DFT results

formula	space group	system	theory	result
SmMn$_2$Si$_2$(103)	No. 139	Mn-terminated, with Si beneath	r2SCAN	outward relaxation of surface Mn atoms relative to the slab center -0.13 Å
Fe2(SeO3)3	P63/m	(10-11) surface, ending in O over Se	r2SCAN+U	outward relaxation of surface O atoms relative to the slab center 0.04 Å
La$_3$AgGeS$_7$(11$\bar{2}$0)	No. 173	La-terminated, with S beneath	r2SCAN	outward relaxation of surface La atoms relative to the slab center -0.36 Å
Al$_2$Si$_2$O$_5$(OH)$_4$(010)	No. 9	terminated by SiO (out of AlSiO$_2$H), with O, O, H, AlOH (out of AlSiO$_2$H) and SiO$_2$ beneath	r2SCAN+rVV10	outward relaxation of surface Si atoms relative to the slab center -0.75 Å; outward relaxation of surface O atoms relative to the slab center -0.17 Å
beta-tungsten diphosphide(100)	-	WP$_2$-terminated, with WP$_2$ beneath	r2SCAN	outward relaxation of surface W atoms relative to the slab center -0.19 Å
GdZnTl(10$\bar{1}$2)	No. 194	ZnTl-terminated, with 2 Gd beneath	r2SCAN	outward relaxation of surface Tl atoms relative to the slab center -0.06 Å; outward relaxation of surface Zn atoms relative to the slab center -0.34 Å
Cr(SO$_4$)F(11$\bar{1}$)	No. 15	O-terminated, with S, O and 2 O beneath	r2SCAN+U	outward relaxation of surface O atoms relative to the slab center -0.01 Å
AsPO$_4$(001)	No. 62	terminated by 2 O (out of PO$_2$), with As, P (out of PO$_2$) and O beneath	r2SCAN+rVV10	outward relaxation of surface O atoms relative to the slab center -0.32 Å
Sc$_3$MgRu$_2$(101)	No. 123	Ru-terminated, with Sc beneath	r2SCAN	outward relaxation of surface Ru atoms relative to the slab center -0.42 Å
CaZnFe(AsO$_4$)$_2$(O$_2$)	No. 2	(112) surface plane, terminated by half a layer of Ca, with O beneath	r2SCAN+U	outward relaxation of surface Ca atoms relative to the slab center -1.04 Å
AgTaS$_3$(011)	No. 63	terminated by half a layer of S, with S beneath	r2SCAN	outward relaxation of surface S atoms relative to the slab center -0.10 Å
La$_2$Ag$_3$Ga(010)	No. 25	terminated by half a layer of LaAg$_2$, with LaAgGa beneath	r2SCAN	outward relaxation of surface La atoms relative to the slab center -0.33 Å